Calculated properties

Formula  Symmetry  Case  expt.  Functional  Remark  Result
Pd₂IrS₂  Ibam  -  -  r2SCAN  -  nearest neighbours (Pd–S) 2.31 Å; nearest neighbours (Ir–S) 2.34 Å
C₄H₄BrCsN₂O₃  P2₁/c  -  -  r2SCAN+rVV10 shifted to the HSE06 gap  -  onset of direct absorption at 1 per μm 4.49 eV; calculated onset above band gap 0.08 eV; onset of direct absorption at 10 per μm 6.07 eV; direct absorption at 589 nm 0.00 per μm; efficiency of an ideal solar cell 0.5 μm thick by direct absorption 0.0 %
Rb₆H₅Cl  C2/m  -  -  r2SCAN+rVV10  -  electron density of states mass 2.0 m_e; effective density of conduction states at 300 K 6.9e+19 per cm³; distance to the next conduction band 0.38 eV; hole mass 2.2 m_e; hole density of states mass 3.2 m_e; effective density of valence states at 300 K 1.5e+20 per cm³
Gd₂Pd₃PtSn₂  P3m1  -  -  r2SCAN  -  mean Bader charge (Gd) 1.67 e; mean Bader charge (Pd) -0.85 e; mean Bader charge (Pt) -1.34 e; mean Bader charge (Sn) 0.28 e
K₆(SeO₅)(SeO₄)  P4₁2₁2  -  -  r2SCAN  -  nearest neighbours (Se–O) 1.65 Å; nearest neighbours (K–O) 2.62 Å
HfZr₅N₄  C2/m  -  -  r2SCAN  -  formation energy -1.56 eV per atom
TiNiC  P-62m  -  -  r2SCAN  -  plasma frequency 1.73 eV; rms Fermi velocity 2.26 ×10⁵ m/s; resistivity times mean free path 44.6 ×10⁻¹⁶ Ω m²; lowest plasma frequency 1.46 eV; highest plasma frequency 2.16 eV; resistivity times mean free path along best axis 31.9 ×10⁻¹⁶ Ω m²
Eu₃InO₆  Cmc2₁  Mössbauer signal from 151Eu nuclei  -  r2SCAN  -  mean isomer shift against EuF3 1.5 mm/s
V2Ni  Fmmm  -  -  r2SCAN  -  net magnetic moment 0.00 μB per atom
Na₂TlBiBr₆  R3  -  -  r2SCAN+rVV10  -  distance to the next valence band 0.59 eV
MnSiF₆·6H₂O  P-3  -  MnSiF6(H2O)6 (phase not stated): refractive index = 1.357 (at 589 nm)  r2SCAN+U+rVV10 shifted to the HSE06 gap  -  refractive index at long wavelengths 1.38; electronic permittivity 1.91; refractive index at 589 nm 1.39; birefringence at long wavelengths 0.018; birefringence at 589 nm 0.018; Abbe number 95
LaYCr₂C₃  Cm  -  -  r2SCAN  metallic, and in good metals electrons carry most of the heat  bulk over shear modulus 2.25; longitudinal sound speed 5.90 km/s; transverse sound speed 3.12 km/s; mean sound speed 3.49 km/s; Debye temperature 427 K; minimum lattice thermal conductivity 1.1 W/(m K)
iron orthosilicate  R-3  -  -  r2SCAN+U  -  elastic constant (C11) 286 GPa; elastic constant (C12) 157 GPa; elastic constant (C13) 152 GPa; elastic constant (C33) 311 GPa; elastic constant (C44) 63.0 GPa; elastic constant (C14) 3.6 GPa
Sc₂Ni₂Si₃  Cmcm  -  -  r2SCAN  -  permittivity at 633 nm (ε1) 5.1; permittivity at 633 nm (ε2) 23
V12Zn3Al  Pmmm  -  -  r2SCAN  -  largest spin moment within a sphere 1.19 μB; mean spin splitting in the top 1 eV of filled states 0.027 eV; mean spin splitting in the bottom 1 eV of empty states 0.035 eV; largest spin polarisation of a current 6 %; best other order less best altermagnet 0.0 meV per magnetic atom
LiAuThTe₃  Cmcm  -  -  HSE06  -  calculated least direct gap 0.98 eV; calculated band gap with spin-orbit coupling 0.87 eV; calculated least direct gap with spin-orbit coupling 0.87 eV
pyrochlore thulium titanate  -  -  -  r2SCAN shifted to the HSE06 gap  -  onset of direct absorption at 10 per μm 4.72 eV; direct absorption at 589 nm 0.00 per μm; efficiency of an ideal solar cell 0.5 μm thick by direct absorption 0.0 %
Sc₅Pd₂In₄  Pbam  -  -  r2SCAN  -  electrons per atom (filled shells, In 5p) 2.5; band centre from the Fermi level (filled shells, In 5p) -2.51 eV
zirconium tritelluride  Cmcm  -  -  r2SCAN+rVV10  -  states at the Fermi level 0.27 per eV per atom
Pd₇InSi₂  I4/mmm  -  -  r2SCAN  -  field gradient Vzz (In) 0.37 ×10²¹ V/m²; field gradient's asymmetry (In) 0.00; quadrupole coupling size (In) 6.90 MHz; highest NQR line (In) 1.15 MHz; field gradient Vzz (Si) 0.03 ×10²¹ V/m²
SrCaGa  I4mm  -  -  r2SCAN  -  mean Bader basin volume (Sr) 26.2 Å³; mean Bader basin volume (Ca) 22.2 Å³; mean Bader basin volume (Ga) 52.5 Å³
Y4Pt3Ga16  P4/mmm  -  -  r2SCAN  -  absorption of a small sphere in water (400 to 700 nm) 11 μm²/μm³; absorption of a small sphere in water (700 to 1350 nm) 3.4 μm²/μm³
NiMn₃Cr₂(PO₄)₆  P1  -  -  r2SCAN+U  -  shear modulus 51.7 GPa; Young's modulus 139 GPa; Poisson ratio 0.35; density 3.59 g/cm³; hydrostatic bulk modulus 149 GPa; universal anisotropy index 0.45
KTlCu₂Cl₆  R-3  -  -  r2SCAN + SOC  -  valence spin splitting 0.00 meV; valence spin splitting coefficient α 0.00 eV Å; conduction spin splitting 0.00 meV; conduction spin splitting coefficient α 0.00 eV Å
monoclinic Li₃CrF₆  -  -  -  r2SCAN+U shifted to the HSE06 gap  -  onset of direct absorption at 1 per μm 6.08 eV; calculated onset above band gap 0.23 eV; onset of direct absorption at 10 per μm 8.59 eV; direct absorption at 589 nm 0.00 per μm; efficiency of an ideal solar cell 0.5 μm thick by direct absorption 0.0 %
La2YAl3  Cmmm  -  -  r2SCAN  -  permittivity at 633 nm (ε1) -8.3; permittivity at 633 nm (ε2) 27
K2FeP2S6  P21/c  -  -  r2SCAN  -  calculated band gap 1.26 eV
TaWMo4  Cmmm  -  -  r2SCAN  -  shear modulus 123 GPa; Young's modulus 321 GPa; Poisson ratio 0.30; density 12.9 g/cm³; hydrostatic bulk modulus 271 GPa; universal anisotropy index 0.20
BaNi₄As₂  Cmmm  -  -  r2SCAN  -  permittivity at 633 nm (ε1) -3.5; permittivity at 633 nm (ε2) 16
Na₂Pd(SO₄)₂  P-1  -  -  r2SCAN  -  hole mass (at 16° from a) 5.2 m_e; hole mass (at 19° from the normal to the ac plane) 21 m_e
CuAs2Se  P3m1  -  -  r2SCAN+rVV10  -  mean Bader charge (Cu) 0.41 e; mean Bader charge (As) 0.06 e; mean Bader charge (Se) -0.52 e
SrMg₃Ag₂  P6/mmm  -  -  r2SCAN  -  reflectance (450 nm) 76 %; reflectance (550 nm) 79 %; reflectance (633 nm) 78 %; reflectance (650 nm) 79 %